Simulation summary

MACE-MPA-0 (machine-learned potential) predicts that Mg2Cd2ZnTe5 [I-4m2] has a bulk modulus B$_{0}$ of 36 GPa.
HSE06 gives Ca$_{2}$SnTe$_{3}$ [Immm] a bulk modulus B$_{0}$ of 41 GPa.
SevenNet-l3i5 (machine-learned potential) gives MgSn$_{3}$PbSe$_{5}$ [Cm] a bulk modulus B$_{0}$ of 44 GPa.
PBEsol predicts that MgCd$_{4}$Se$_{2}$Te$_{3}$ [R3m] has a bulk modulus B$_{0}$ of 44 GPa.
MACE-MPA-0 (machine-learned potential) predicts that Ga$_{3}$FeN$_{4}$ [P-43m] (remark: not the ground state) has a bulk modulus B$_{0}$ of 144 GPa.
r2SCAN gives VCr$_{3}$Pt$_{12}$ [Im-3m] a bulk modulus B$_{0}$ of 242 GPa.
PET-OMat-S (machine-learned potential) gives Cd$_{4}$HgSSe$_{4}$ [Imm2] a bulk modulus B$_{0}$ of 45 GPa.
vdW-DF3-opt2 gives SbH$_{4}$Br [P4/nmm] a bulk modulus B$_{0}$ of 21 GPa.
PET-MAD-S 1.6 (machine-learned potential) predicts that HfTa2SiGe [Pmc21] has a bulk modulus B$_{0}$ of 162 GPa.
r2SCAN predicts that Li$_{4}$MgCdCo$_{2}$N$_{4}$ [Pm] (remark: not the ground state) has a bulk modulus B$_{0}$ of 115 GPa.
HSE06 gives Y$_{2}$AlN$_{3}$ [C2/m] a bulk modulus B$_{0}$ of 156 GPa.
MACE-MPA-0 (machine-learned potential) predicts that Pd4Cu3In2 [C2/m] has a bulk modulus B$_{0}$ of 123 GPa.
PET-OMat-S (machine-learned potential) gives Hf5TaFe4 [P4/mmm] a bulk modulus B$_{0}$ of 162 GPa.
r2SCAN gives NaTlS$_{2}$ [C2/m] a bulk modulus B$_{0}$ of 46 GPa.
PET-OMat-S (machine-learned potential) gives TaNi$_{3}$Pd$_{3}$Al [Fmm2] a bulk modulus B$_{0}$ of 187 GPa.
PBEsol gives SrSn$_{2}$Ge$_{2}$ [P-3m1] a bulk modulus B$_{0}$ of 43 GPa.
PBEsol predicts that Cd$_{4}$HgSe$_{5}$ [R3m] has a bulk modulus B$_{0}$ of 52 GPa.
PBEsol predicts that Zr$_{2}$RhCo [Cmcm] has a bulk modulus B$_{0}$ of 168 GPa.
r2SCAN gives CaCu3SiGe3O12 [R-3] a bulk modulus B$_{0}$ of 244 GPa.
PET-OMat-S (machine-learned potential) gives TaVIrCo$_{2}$ [Cmmm] a bulk modulus B$_{0}$ of 237 GPa.
PBEsol gives Ra$_{2}$Sn [Fm-3m] a bulk modulus B$_{0}$ of 18 GPa.
PET-OMat-S (machine-learned potential) predicts that Ba5Zn4Cd2 [Amm2] has a bulk modulus B$_{0}$ of 18 GPa.
PET-MAD-S 1.6+D3(BJ) (machine-learned potential) gives Y2In2SeS5 [Cm] a bulk modulus B$_{0}$ of 37 GPa.
PBEsol predicts that In2Ga3P4As [Imm2] has a bulk modulus B$_{0}$ of 74 GPa.